First-principles data

Within r²SCAN+rVV10 on rev-vdW-DF2 geometries, an ordered monolayer of the phosphonic acid C12H11O3P (R-PO(OH)2 → RPO3H* + ½ H2, R = biphenyl-4-yl) on bare Cu(100) (3.94 molecules per nm², 2 per cell) (remark: not checked against measurements) is found to have a reaction energy per molecule (from the uncoated surface and the gas, negative if favourable) of -2.78 eV and a work function of the uncoated surface of 4.67 eV.
Within rev-vdW-DF2, an ordered monolayer of the thiol C7H8S (R-SH → RS* + H*, R = benzyl, H* on a surface anion) on bare monoclinic HfO2(-111) (2.29 molecules per nm², 1 per cell) (remark: not checked against measurements) is found to have a reaction energy per molecule (from the uncoated surface and the gas, negative if favourable) of -1.98 eV and a reaction energy per area (from the uncoated surface and the gas, negative if favourable) of -4.5 eV/nm².
Within optB88-vdW on rev-vdW-DF2 geometries, an ordered monolayer of the phosphonic acid C10H6F17O3P (R-PO(OH)2 → RPO3H* + ½ H2, R = 1H,1H,2H,2H-perfluorodecyl) on pristine W(110) (molecular coverage 2.83 nm⁻², 1 per periodic cell) (remark: not checked against measurements) is found to have a reaction energy per molecule (from the uncoated surface and the gas, negative if favourable) of -3.57 eV.
Within r²SCAN+rVV10 on rev-vdW-DF2 geometries, an ordered monolayer of the carboxylic acid C12H24O2 (R-COOH → RCOO* + H*, R = undecyl, H* on a surface anion) on bare (101) surface of anatase TiO2 (molecular coverage 2.58 nm⁻², 1 per periodic cell) (remark: not checked against measurements) is found to have a reaction energy per molecule (from the uncoated surface and the gas, negative if favourable) of -2.27 eV.
Within BEEF-vdW on rev-vdW-DF2 geometries, an ordered monolayer of the alkyne C14H26 (R-C≡CH → RCC* + ½ H2, R = dodecyl) on bare TiN(100) surface (molecular coverage 4.48 nm⁻², 2 per periodic cell) (remark: not checked against measurements) is found to have a reaction energy per molecule (from the uncoated surface and the gas, negative if favourable) of -1.09 eV and a work function of the uncoated surface of 3.14 eV.
An ordered monolayer of the alkyne C6H10 (R-C≡CH → RCC* + ½ H2, R = butyl) on bare Ru(0001) (3.97 molecules per nm², 1 per cell) was studied in optB88-vdW on rev-vdW-DF2 geometries (remark: not checked against measurements), where its reaction energy per molecule (from the uncoated surface and the gas, negative if favourable) equals -2.72 eV.
An ordered monolayer of the thiol C12H23F3S (R-SH → RS* + H*, R = 12,12,12-trifluorododecyl, H* on a surface anion) on alpha-phase Al2O3 with a clean exposed (0001) plane (molecular coverage 3.83 nm⁻², 3 per periodic cell) was studied in r²SCAN+rVV10 on rev-vdW-DF2 geometries (remark: not checked against measurements; includes a rearrangement of the surface; a surface atom has sunk, which raises the work function, and another form may be as low), where its reaction energy per molecule (from the uncoated surface and the gas, negative if favourable) equals -2.44 eV.
Within r²SCAN+rVV10 on rev-vdW-DF2 geometries, an ordered monolayer of the amine C18H39N (R-NH2 → RNH2*, R = octadecyl) on pristine Mo(110) (molecular coverage 3.58 nm⁻², 1 per periodic cell) (remark: not checked against measurements) is found to have a reaction energy per molecule (from the uncoated surface and the gas, negative if favourable) of -2.75 eV and a work function of the uncoated surface of 4.76 eV.